First-principles data

[r2SCAN+rVV10] α-cristobalite SiO2(101) with a single-silanol density of 4.9 nm⁻², loss peak (mostly the O-H stretch of hydrogen-bonded OH bonded to Si) in the infrared difference spectrum (after less before, reacting groups only, field normal to the surface, 20 cm-1 line width) of the step O-HfCl3* + H2Se → O-HfCl2(SeH)* + HCl (earlier: HfCl4 binds at O-H and loses Cl as HCl), cell area 1.6 nm² (remark: such values missed their lab check in r2SCAN+rVV10; the product may have lower forms): wave number (harmonic) = 3634 cm⁻¹